Simulation summary

formula	space group	case	functional	result
Nb3S2O2	Pm, monoclinic	-	GGA-PBE	a 8.974 angstrom; cell length b 3.164 angstrom; c-axis length 9.113 angstrom; crystallographic density Dx 5.259 g cm⁻³; avg. NN distance rNN 2.241 angstrom; lattice angle β of the conventional cell 113.8 °
ZrNbN2	Pmma, orthorhombic	-	GGA-PBEsol	a 5.469 angstrom; cell length b 3.057 angstrom; c-axis length 5.298 angstrom
TiCoCuAl	P4mm, tetragonal	-	GGA-PBEsol	a 2.806 angstrom; c-axis length 6.429 angstrom; crystallographic density Dx 6.474 g cm⁻³; avg. NN distance rNN 2.495 angstrom; shortest interatomic distance 2.471 angstrom
HfZr2S6	P-3m1, trigonal	bismuth replacing hafnium (Bi_Hf), 1 out of 4	r2SCAN+D3(BJ)	a 3.680 angstrom; c-axis length 17.56 angstrom; average distance from the impurity site to the 6 nearest atoms 2.677 angstrom; relative change in volume per atom 1.617 %
CsKBr2	R-3m, rhombohedral	-	GGA-PBE	a 4.971 angstrom; c-axis length 24.57 angstrom
iron (Fe)	R-3m, rhombohedral	substitutional cobalt (Co_Fe), doped with 5% cobalt and biaxially strained by +4.5% in the (111) plane	GGA-PBEsol	a 4.115 angstrom; c-axis length 2.376 angstrom; average distance from the impurity site to the 8 nearest atoms 2.466 angstrom; relative change in volume per atom 0.234 %
InGaSe2	P63mc, hexagonal	-	PBE+D3(BJ)	a 3.892 angstrom; c-axis length 16.41 angstrom; crystallographic density Dx 5.282 g cm⁻³; avg. NN distance rNN 2.571 angstrom; mean layer spacing 8.206 angstrom
cubic niobium-tin	-	zirconium replacing niobium (Zr_Nb), 8.33% Zr substitution	r²SCAN	a 5.330 angstrom; average distance from the impurity site to the 14 nearest atoms 3.125 angstrom; relative change in volume per atom 1.572 %
TiSi	Cmmm	Nb substituting for Ti, under +1.2% of biaxial strain in the (100) plane, 1 in 16	GGA-PBEsol	a 3.573 angstrom; cell length b 4.176 angstrom; c-axis length 3.831 angstrom; average distance from the impurity site to the 12 nearest atoms 2.756 angstrom; relative change in volume per atom 0.074 %
TaCo2	Fd-3m, cubic	iron replacing cobalt (Fe_Co), 1 out of 16	GGA-PBEsol	a 6.643 angstrom; average distance from the impurity site to the 6 nearest atoms 2.336 angstrom; relative change in volume per atom 0.220 %
YRu3B2	P6/mmm, hexagonal	phosphorus replacing boron (P_B), 16.7% P substitution	r²SCAN	a 5.532 angstrom; c-axis length 3.060 angstrom; average distance from the impurity site to the 6 nearest atoms 2.296 angstrom; relative change in volume per atom 3.190 %
TaWSSe3	P3m1, trigonal	iodine replacing selenium (I_Se) (site 2 of 3), 1 out of 12	PBE+D3(BJ)	a 3.333 angstrom; c-axis length 12.69 angstrom; average distance from the impurity site to the 3 nearest atoms 2.821 angstrom; relative change in volume per atom 2.165 %